First-principles data

Compound  System  Method  Remark  Chain tilt θ$_{t}$ away from the perpendicular to the surface [°]
bare WC(0001), ending in W  ordered monolayer of the carboxylic acid C11H5F17O2 (R-COOH → RCOO* + ½ H2, R = 1H,1H,2H,2H-perfluorodecyl), grafting density 2.73 molecules/nm², 1 per simulation cell  rev-vdW-DF2  this kind of calculation missed its lab check; such tilts were far too large; a carboxylate has bent over, and binds through its carbon too  50